DFT results

## orthorhombic Sc2Se2S in Fddd, temperature: 600, bands: hse06, carriers: electrons, doping: 19
AMSET without the carriers' screening of phonons (r2SCAN's bands fitted to HSE06's, with spin-orbit coupling) results
n-type carrier mobility at 600 K computed with AMSET: 19 cm²/Vs
electron mobility μ_e at 600 K along the second-highest-mobility axis (AMSET): 17 cm²/Vs
relative contribution of polar optical phonons to electron scattering in the pure crystal at 600 K: 98 %
inverse electron lifetime due to polar phonons in the impurity-free crystal at 600 K: 195.3 per ps
μ_n from AMSET at 600 K and 10¹⁹ electrons/cm³: 18 cm²/Vs
AMSET n-type conductivity at 600 K for n = 10¹⁹ cm⁻³: 28 S/cm

## monoclinic K2ZrTe3 in P21/c
AMSET without the carriers' screening of phonons (r2SCAN's bands fitted to HSE06's, with spin-orbit coupling) results
n-type carrier mobility at 600 K computed with AMSET: 10 cm²/Vs
maximum n-type power factor at 600 K (AMSET): 5.6 μW/(cm K²)
n-type Seebeck coefficient S (10¹⁹ cm⁻³, 600 K, AMSET): -390 μV K⁻¹
zT_max (n-type, 600 K, assumed κ_lat): 0.29
electron mobility μ_e at 600 K along the second-highest-mobility axis (AMSET): 2 cm²/Vs
inverse electron lifetime due to polar phonons in the impurity-free crystal at 600 K: 299.6 per ps

## tetragonal Hg2CdZnS4 in I-4, temperature: 600, bands: hse06, carriers: electrons, doping: 19
AMSET without the carriers' screening of phonons (r2SCAN's bands fitted to HSE06's, with spin-orbit coupling) results
n-type carrier mobility at 600 K computed with AMSET: 92 cm²/Vs
electron mobility μ_e at 600 K along the second-highest-mobility axis (AMSET): 91 cm²/Vs
relative contribution of polar optical phonons to electron scattering in the pure crystal at 600 K: 96 %
inverse electron lifetime due to polar phonons in the impurity-free crystal at 600 K: 117.4 per ps
μ_n from AMSET at 600 K and 10¹⁹ electrons/cm³: 76 cm²/Vs
AMSET n-type conductivity at 600 K for n = 10¹⁹ cm⁻³: 122 S/cm

## monoclinic Cu2ZnGeSe2S2 in C2
AMSET without the carriers' screening of phonons (r2SCAN's bands fitted to HSE06's, with spin-orbit coupling) results
n-type carrier mobility at 600 K computed with AMSET: 245 cm²/Vs
maximum n-type power factor at 600 K (AMSET): 11.7 μW/(cm K²)
n-type Seebeck coefficient S (10¹⁹ cm⁻³, 600 K, AMSET): -196 μV K⁻¹
zT_max (n-type, 600 K, assumed κ_lat): 0.41
electron mobility μ_e at 600 K along the second-highest-mobility axis (AMSET): 249 cm²/Vs
inverse electron lifetime due to polar phonons in the impurity-free crystal at 600 K: 32.8 per ps

## orthorhombic Mg2HgS3 in Fdd2
AMSET without the carriers' screening of phonons (r2SCAN's bands fitted to HSE06's, with spin-orbit coupling) results
n-type carrier mobility at 600 K computed with AMSET: 29 cm²/Vs
maximum n-type power factor at 600 K (AMSET): 2.5 μW/(cm K²)
n-type Seebeck coefficient S (10¹⁹ cm⁻³, 600 K, AMSET): -223 μV K⁻¹
zT_max (n-type, 600 K, assumed κ_lat): 0.13
electron mobility μ_e at 600 K along the second-highest-mobility axis (AMSET): 27 cm²/Vs
inverse electron lifetime due to polar phonons in the impurity-free crystal at 600 K: 206.6 per ps

## monoclinic Ag2In2SeS3 in C2
AMSET without the carriers' screening of phonons (r2SCAN's bands fitted to HSE06's, with spin-orbit coupling) results
n-type carrier mobility at 600 K computed with AMSET: 128 cm²/Vs
maximum n-type power factor at 600 K (AMSET): 4.5 μW/(cm K²)
n-type Seebeck coefficient S (10¹⁹ cm⁻³, 600 K, AMSET): -169 μV K⁻¹
zT_max (n-type, 600 K, assumed κ_lat): 0.22
electron mobility μ_e at 600 K along the second-highest-mobility axis (AMSET): 129 cm²/Vs
inverse electron lifetime due to polar phonons in the impurity-free crystal at 600 K: 72.9 per ps

## KCu2NbSe4 in Ama2
AMSET without the carriers' screening of phonons (r2SCAN's bands fitted to HSE06's, with spin-orbit coupling) results
n-type carrier mobility at 600 K computed with AMSET: 1 cm²/Vs
maximum n-type power factor at 600 K (AMSET): 2.7 μW/(cm K²)
n-type Seebeck coefficient S (10¹⁹ cm⁻³, 600 K, AMSET): -533 μV K⁻¹
zT_max (n-type, 600 K, assumed κ_lat): 0.15
electron mobility μ_e at 600 K along the second-highest-mobility axis (AMSET): 1 cm²/Vs
inverse electron lifetime due to polar phonons in the impurity-free crystal at 600 K: 771.5 per ps

## Cd4ZnTe5 in R3m
AMSET without the carriers' screening of phonons (r2SCAN's bands fitted to HSE06's, with spin-orbit coupling) results
n-type carrier mobility at 600 K computed with AMSET: 217 cm²/Vs
n-type Seebeck coefficient S (10¹⁹ cm⁻³, 600 K, AMSET): -134 μV K⁻¹
electron mobility μ_e at 600 K along the second-highest-mobility axis (AMSET): 238 cm²/Vs
inverse electron lifetime due to polar phonons in the impurity-free crystal at 600 K: 58.1 per ps
relative contribution of polar optical phonons to electron scattering in the pure crystal at 600 K: 95 %
AMSET n-type conductivity at 600 K for n = 10¹⁹ cm⁻³: 230 S/cm

## tetragonal Mg5SeS4 in I4/mmm
AMSET without the carriers' screening of phonons (r2SCAN's bands fitted to HSE06's, with spin-orbit coupling) results
n-type carrier mobility at 600 K computed with AMSET: 21 cm²/Vs
maximum n-type power factor at 600 K (AMSET): 6.0 μW/(cm K²)
n-type Seebeck coefficient S (10¹⁹ cm⁻³, 600 K, AMSET): -316 μV K⁻¹
zT_max (n-type, 600 K, assumed κ_lat): 0.26
electron mobility μ_e at 600 K along the second-highest-mobility axis (AMSET): 22 cm²/Vs
inverse electron lifetime due to polar phonons in the impurity-free crystal at 600 K: 228.9 per ps

## Al2Te2Se in Cc, temperature: 600, bands: hse06, carriers: electrons, doping: 19
AMSET without the carriers' screening of phonons (r2SCAN's bands fitted to HSE06's, with spin-orbit coupling) results
n-type carrier mobility at 600 K computed with AMSET: 17 cm²/Vs
electron mobility μ_e at 600 K along the second-highest-mobility axis (AMSET): 14 cm²/Vs
relative contribution of polar optical phonons to electron scattering in the pure crystal at 600 K: 88 %
inverse electron lifetime due to polar phonons in the impurity-free crystal at 600 K: 152.2 per ps
μ_n from AMSET at 600 K and 10¹⁹ electrons/cm³: 14 cm²/Vs
AMSET n-type conductivity at 600 K for n = 10¹⁹ cm⁻³: 22 S/cm

## Cu2ZnSiTe2Se2 in C2, temperature: 600, bands: hse06, carriers: electrons, doping: 19
AMSET without the carriers' screening of phonons (r2SCAN's bands fitted to HSE06's, with spin-orbit coupling) results
n-type carrier mobility at 600 K computed with AMSET: 139 cm²/Vs
electron mobility μ_e at 600 K along the second-highest-mobility axis (AMSET): 134 cm²/Vs
relative contribution of polar optical phonons to electron scattering in the pure crystal at 600 K: 90 %
inverse electron lifetime due to polar phonons in the impurity-free crystal at 600 K: 38.6 per ps
μ_n from AMSET at 600 K and 10¹⁹ electrons/cm³: 97 cm²/Vs
AMSET n-type conductivity at 600 K for n = 10¹⁹ cm⁻³: 155 S/cm

## monoclinic AgGaSeS in Cc
AMSET without the carriers' screening of phonons (r2SCAN's bands fitted to HSE06's, with spin-orbit coupling) results
n-type carrier mobility at 600 K computed with AMSET: 126 cm²/Vs
maximum n-type power factor at 600 K (AMSET): 4.7 μW/(cm K²)
n-type Seebeck coefficient S (10¹⁹ cm⁻³, 600 K, AMSET): -172 μV K⁻¹
zT_max (n-type, 600 K, assumed κ_lat): 0.23
electron mobility μ_e at 600 K along the second-highest-mobility axis (AMSET): 123 cm²/Vs
inverse electron lifetime due to polar phonons in the impurity-free crystal at 600 K: 71.4 per ps